Simulation summary

We ran HSE06 on r²SCAN geometries on a Ga atom (neighbours O at 1.79, 1.82 and 1.86 Å; H at 1.68 Å; nearest metal Zn at 3.17 Å; 1.68 Å from the defect) at an O vacancy holding one H (charge +1; as H on metal; the missing O was bonded to 1 Ga and 2 Zn; nearest metals Ga at 1.8 Å, Zn at 1.9 Å, Zn at 2.4 Å, Zn at 3.3 Å and Zn at 3.4 Å) in gallium zinc oxide (amorphous, 1 Ga per 2 Zn) (remark: such values missed their lab check; a learned potential made the glass) and found that its ⁷¹Ga quadrupole coupling C_Q (eQV_zz/h) is -12.3 MHz and its EFG asymmetry parameter η is 0.89.

When a Ga atom (neighbours O at 1.83, 1.84, 1.84 and 1.87 Å; nearest metal Ga at 2.86 Å; 2.46 Å from the defect) at an O vacancy (charge +2; the missing O was bonded to 3 Ga; nearest metals Ga at 2.2 Å, Ga at 2.4 Å, Ga at 2.5 Å, Ga at 2.5 Å and Ga at 2.8 Å) in gallium zinc oxide (amorphous, 5 Ga per 1 Zn) is calculated with LAK on r²SCAN geometries (remark: such values missed their lab check; a learned potential made the glass; includes a lasting rearrangement of the glass), the ⁷¹Ga quadrupole coupling C_Q (eQV_zz/h) is 10.5 MHz and the EFG asymmetry parameter η is 0.30.

When a Ga atom (neighbours O at 1.82, 1.83, 1.84 and 2.05 Å; nearest metal Ga at 3.01 Å; 2.62 Å from the defect) at an O vacancy (charge +2; the missing O was bonded to 2 Ga and 1 Zn; nearest metals Zn at 1.8 Å, Ga at 2.1 Å, Ga at 2.6 Å, Zn at 3.0 Å and Ga at 3.3 Å) in gallium zinc oxide (amorphous, 2 Ga per 1 Zn) is calculated with HSE06 on r²SCAN geometries (remark: such values missed their lab check; a learned potential made the glass), the ⁷¹Ga quadrupole coupling C_Q (eQV_zz/h) is 28.0 MHz and the EFG asymmetry parameter η is 0.24.

When a Ga atom (bonded to 5 O at 1.84 to 2.07 Å) in indium gallium oxide (amorphous, 1 In per 5 Ga) (defect-free, melt-quenched sample 6) is calculated with LAK on r²SCAN geometries (remark: such values missed their lab check; a learned potential made the glass), the ⁷¹Ga quadrupole coupling C_Q (eQV_zz/h) is -14.6 MHz.

We ran LAK on r²SCAN geometries on a Ga atom (bonded to 5 O; 2.43 Å from the defect) at interstitial H (charge -1; as a hydroxyl; nearest metals Ga at 2.4 Å, Ga at 2.5 Å, Ga at 2.7 Å, Ga at 2.9 Å and Ga at 3.2 Å) in amorphous Ga2O3 (remark: such values missed their lab check; a learned potential made the glass; metals trap two of the electrons; includes a lasting rearrangement of the glass) and found that its ⁷¹Ga quadrupole coupling C_Q (eQV_zz/h) is 8.7 MHz.

We ran DFT-r2SCAN on a Ga atom (neighbours O at 1.79, 1.85, 1.86 and 1.99 Å; nearest metal Ga at 2.84 Å; 2.8 Å from the defect) at an O vacancy (charge +2; the missing O was bonded to 3 Ga; nearest metals Ga at 1.8 Å, Ga at 2.1 Å, Ga at 2.8 Å, In at 3.1 Å and Ga at 3.5 Å) in indium gallium oxide (amorphous, 1 In per 2 Ga) (remark: such values missed their lab check; a learned potential made the glass) and found that its ⁷¹Ga quadrupole coupling C_Q (eQV_zz/h) is 29.6 MHz and its EFG asymmetry parameter η is 0.37.

When a Ga atom (neighbours O at 1.80, 1.82, 1.88 and 1.95 Å; nearest metal In at 2.98 Å; 2.46 Å from the defect) at interstitial H (charge +1; as a hydroxyl; nearest metals Ga at 2.5 Å, In at 2.6 Å, In at 2.7 Å, In at 2.8 Å and In at 2.8 Å) in amorphous InGaZnO_x (In/Ga/Zn molar ratio 3/2/1) is calculated with HSE06 on r²SCAN geometries (remark: such values missed their lab check; a learned potential made the glass; the sign means little, as η is near 1), the ⁷¹Ga quadrupole coupling C_Q (eQV_zz/h) is 24.7 MHz and the EFG asymmetry parameter η is 0.95.

We ran DFT-r2SCAN on a Ga atom (bonded to 4 O; 3.91 Å from the defect) at interstitial H (charge +1; as a hydroxyl; nearest metals Ga at 2.5 Å, Ga at 2.5 Å, In at 2.8 Å, In at 2.8 Å and Ga at 3.2 Å) in amorphous form of InGaZnO4 (remark: such values missed their lab check; a learned potential made the glass; includes a lasting rearrangement of the glass) and found that its ⁷¹Ga quadrupole coupling C_Q (eQV_zz/h) is 13.3 MHz and its EFG asymmetry parameter η is 0.41.